{"formula": "V₂CrMo₃Mn₆", "sg": "I4mm", "case": "at a pressure of 4.5 GPa", "xc": "DFT-r2SCAN", "mean density of states in a window of roughly ±0.4 eV centred on E_F [states/eV per atom]": 0.965}
{"formula": "HfZrTiSe₆", "sg": "P312", "case": "+1% isotropic strain within the (0001) plane", "xc": "HSE06+D3", "volume [A^3/atom]": 25}
{"formula": "Y2OsPt3Si4", "sg": "P-4m2", "case": "-2.4% biaxial strain in the (001) plane", "xc": "vdW-DF", "mean density of states in a window of roughly ±0.2 eV centred on E_F [states/eV per atom]": 0.358}
{"formula": "PtCu8", "sg": "I4/mmm", "xc": "PET-OMat-S (machine-learned potential)", "remark": "without LO-TO splitting", "highest phonon wavenumber at q = 0 (without LO–TO splitting) [cm^-1]": 229}
{"formula": "HfAuGeSi", "sg": "P4/nmm", "case": "same cell size and shape as HfCuGeSi", "xc": "DFT (LDA)", "mean density of states in a window of roughly ±0.2 eV centred on E_F [states/eV per atom]": 0.379}
{"formula": "Sc₂RhCoGa₄", "sg": "Amm2", "xc": "MACE-MPA-0 (machine-learned potential)", "remark": "without LO-TO splitting", "highest phonon wavenumber at q = 0 (without LO–TO splitting) [cm^-1]": 224}
{"formula": "BaAgBr₆", "sg": "C2/m", "xc": "DFT-PBEsol", "mean density of states in a window of roughly ±0.2 eV centred on E_F [states/eV per atom]": 0.360}
{"formula": "C₁₂H₄F₄Cl₂O₂", "sg": "P-1", "case": "at a pressure of 2 GPa", "xc": "r2SCAN+D3(BJ)", "unit-cell edge length a [Å]": 5.332, "lattice parameter b [Å]": 5.371, "c-axis lattice parameter [Å]": 9.384, "D_calc [g/cm^3]": 2.068, "average nearest-neighbor distance [Å]": 1.266, "shortest C–X distance (X in the first shell) [Å]": 1.080}
{"formula": "Sc₂Ru₆B", "sg": "Fm-3m", "xc": "PET-MAD-S 1.6 (machine-learned potential)", "heat of formation [eV per atom]": -0.3}
{"formula": "Zr5SnN8", "sg": "F-43m", "xc": "rev-vdW-DF2", "electron band mass [m_e]": 0.50}
{"formula": "Sc₅Ag₄Zn", "sg": "P4/mmm", "case": "uniaxial strain ∥ [110]: -4.5%", "xc": "DFT-HSE06", "volume [A^3/atom]": 20}
{"formula": "HfVNb₂N₂", "sg": "Amm2", "xc": "DFT-r2SCAN", "heat of formation [eV per atom]": -1.0}
{"formula": "Ba3Cd4Ge2", "sg": "C2/m", "case": "on the lattice of Ba3Zn4Ge2", "xc": "DFT-r2SCAN", "average nearest-neighbor distance [Å]": 2.839, "mean bond length between the Cd site and its 3 nearest neighbours [Å]": 2.604}
{"formula": "GeSi₅", "sg": "P-3m1", "case": "uniaxial strain ∥ [0001]: -2%", "xc": "DFT-r2SCAN", "unit-cell edge length a [Å]": 3.887, "c-axis lattice parameter [Å]": 18.57, "D_calc [g/cm^3]": 2.912, "average nearest-neighbor distance [Å]": 2.340, "shortest Si–X distance (X in the first shell) [Å]": 2.328, "distance from Si to its farthest first-shell neighbor [Å]": 2.367}
{"formula": "LaPtIn₄Ga₂", "sg": "P4/mmm", "case": "+3% isotropic strain within the (001) plane", "xc": "DFT-r2SCAN", "mean density of states in a window of roughly ±0.2 eV centred on E_F [states/eV per atom]": 0.328, "strain energy [meV per atom]": 13.94, "average in-plane stress (tensile positive) [GPa]": 3.055}
{"formula": "Ag2CdSiS2Se2", "sg": "C2", "xc": "MGGAC", "electron band mass [m_e]": 0.22}
{"formula": "TiZr2S5Se", "sg": "Cm", "xc": "r2SCAN+D3(BJ)", "remark": "doubtful", "electron band mass [m_e]": 0.68}
{"formula": "K2CuC2O6", "sg": "Fdd2", "xc": "DFT-PBEsol", "remark": "doubtful", "directionally averaged hole effective mass (harmonic mean) [m_e]": 6.414}
{"formula": "TlF", "sg": "P6₃/mmc", "xc": "DFT-HSE06", "calculated minimum direct band gap [eV]": 3.934}
{"formula": "Ta₄RhFe₃", "sg": "P4/mmm", "xc": "DFT-r2SCAN", "volume [A^3/atom]": 15}
{"formula": "Rb₂KAu₃Sb₂", "sg": "R-3m", "case": "same cell size and shape as Rb₂KAg₃Sb₂", "xc": "DFT-r2SCAN", "average nearest-neighbor distance [Å]": 3.111, "mean bond length between the Au site and its 2 nearest neighbours [Å]": 2.686}
{"formula": "As₄Se₂S₃", "sg": "C2/c", "case": "uniaxial strain ∥ [100]: -3.6%, transverse dimensions constant", "xc": "MGGAC", "remark": "doubtful", "absorption index k at 589 nm": 0.386}
{"formula": "TbPdC₂", "sg": "Amm2", "xc": "DFT-PBEsol", "volume [A^3/atom]": 13}
{"formula": "TaNi7", "sg": "Fm-3m", "xc": "BLYP", "remark": "doubtful: it includes the strain energy of another functional's geometry", "heat of formation [eV per atom]": -0.1}